{"compound": "Ti7CuAl4", "space_group": "Pm", "method": "r2SCAN", "G [GPa]": 41, "Young's modulus (Y) [GPa]": 110}
{"compound": "WRh2", "space_group": "Immm", "method": "r2SCAN", "formation enthalpy [eV per atom]": -0.18}
{"compound": "Mg5Ge2Te2", "space_group": "Cmce", "method": "r2SCAN", "volumetric mass density [g/cm3]": 4.34, "energy relative to the most stable decomposition products [meV per atom]": 169, "atomisation energy per atom [eV per atom]": 2.79, "density of states at the Fermi energy [per eV per atom]": 0.09}
{"compound": "beta-tin germanium", "space_group": "I41/amd", "method": "r2SCAN", "magnetic moment per atom [μB/atom]": 0.00}